formula; case; functional; remark; mixing enthalpy ΔH_mix with respect to WS2 and WSe2 in the same 2D structure [meV per atom]
W3SeS5; 2D form; SevenNet-0 (machine-learned potential); doubtful: the cell and its end members may not have kept one structure; -0.351